Pa2Os6B(110) slab (Fm-3m) by r²SCAN -> work function Φ 4.15 eV